PtCu$_{4}$(001) surface (Immm, No. 71) (6.5 Å thick) was studied in PBEsol, where its mean distance to the nearest neighbour equals 2.490 Å, its distance between the film's outermost nuclei equals 5.102 Å and its shortest distance between two atoms equals 2.475 Å.
Within WC, pyrite-type ZnSe$_{2}$(110) surface (Pa-3, No. 205) (6.7 Å thick) (remark: doubtful: it includes the strain energy of another functional's geometry) is found to have a surface energy of 0.6 J/m².
beta-HgS(110) surface (4.2 Å thick) was studied in PBEsol, where its electron affinity equals 4.3 eV.
CuSnF$_{6}$ (P-1, No. 2) was studied in LDA+U (remark: doubtful), where its calculated widest gap near the Fermi level equals 2.526 eV.
Ir$_{3}$Te$_{2}$Se$_{4}$ (Cm, No. 8) was studied in PET-MAD-S 1.6 (machine-learned potential), where its transverse speed of sound in a polycrystal equals 2.231 km/s and its elastic Debye temperature equals 267.5 K.
Pb$_{5}$S$_{4}$Se (I4/mmm, No. 139) was studied in PET-MAD-S 1.6 (machine-learned potential), where its lowest optical phonon at the zone centre (negative if imaginary) equals 25.31 cm⁻¹.
SrCaFe$_{4}$As$_{4}$ (Cmmm, No. 65) was studied in MACE-MPA-0 (machine-learned potential), where its shear modulus (Hill average) equals 38.00 GPa, its Young's modulus (Hill average) equals 98.52 GPa, its highest zone-centre vibration of the computed cell equals 272.8 cm⁻¹, its energy of mixing from SrFe2As2 and CaFe2As2 in the I4/mmm structure equals 11.18 meV/atom, its Poisson's ratio (Hill average) equals 0.296 and its longitudinal speed of sound in a polycrystal equals 4.598 km/s.
A neutral H interstitial in Sc2PbSnO6 (R3) (30-atom cell, from the pure elements) was studied in r²SCAN (remark: doubtful: it includes the strain energy of another functional's geometry), where its formation energy equals 1.5 eV.